Simulation summary

MgNi2In (space group P63/mmc) by PET-OMat-S (machine-learned potential) => compression modulus 101 GPa